DFT results

AcLaTl$_{2}$Se$_{3}$S (No. 6); HSE06; calculated band gap 2.46 eV
Zn$_{3}$SeTe$_{2}$ (No. 25); TPSSh; calculated band gap 1.69 eV
Gd2MnFe2 (Immm), at 5 GPa; PBEsol+DMFT (remark: 4f levels left out); calculated band gap 0.00 eV
ZnGeO$_{3}$ (No. 38), uniaxially strained by +1% along [010]; HSE06; calculated band gap 3.30 eV
InAlTe$_{2}$ (No. 9); HSE06; calculated band gap 0.52 eV
Na$_{2}$PbSb$_{2}$ (No. 72); HSE06; calculated band gap 0.00 eV
CsGaSbH (No. 156); DD-RSH-CAM; calculated band gap 1.22 eV
Sc$_{2}$S (No. 186); r2SCAN+SOC; calculated band gap 0.00 eV
HfNiZn2 (F-43m); PBEsol; calculated band gap 0.00 eV
Cu3N (Pm-3m), +1.5% uniaxial strain along [111]; LDA; calculated band gap 0.18 eV; vs experiment: unstrained Cu3N (anti-ReO3, Pm-3m): optical gap 1.92 eV (UV-vis absorption)
SrZrSeO$_{6}$ (No. 149); OFR2; calculated band gap 2.04 eV
MgRhGa (No. 189); TM; calculated band gap 0.00 eV
CaPS$_{2}$Br (No. 12); HSE06+D3(BJ); calculated band gap 1.22 eV
Ba$_{4}$Hf$_{3}$O$_{10}$ (No. 139), +1.5% [100]/[001] shear strain; HSE06; calculated band gap 5.17 eV
Sr$_{2}$GeI$_{6}$ (No. 166); rVV10; calculated band gap 1.71 eV
Al$_{2}$NP (No. 160), (0001) in-plane biaxial strain of -1.5%; PBEsol; calculated band gap 0.00 eV
Ca$_{2}$CN$_{2}$I$_{2}$ (No. 12); PBE0; calculated band gap 5.80 eV
BaGeO$_{3}$ (No. 148), (11$\bar{2}$0) in-plane biaxial strain of +0.5%; r2SCAN+D3(BJ); calculated band gap 4.06 eV
AlB4N5 (I-4m2), -1% uniaxial strain along [110]; GFN1-xTB (tight binding); calculated band gap 2.10 eV
HfW$_{2}$O$_{8}$ (No. 164); HISS; calculated band gap 6.08 eV
Sn$_{2}$Si$_{3}$Ge$_{5}$ (No. 160); MS2 (remark: doubtful: the gap is so narrow that the bands may be crossed or inverted); calculated band gap 0.12 eV
Rh3Zn (Pm-3m); LDA; calculated band gap 0.00 eV
Li$_{6}$BiSb (No. 59), superlattice, 2/2 stacking; PBEsol0; calculated band gap 1.60 eV
LaY$_{3}$O$_{6}$ (No. 146); DSH; calculated band gap 6.99 eV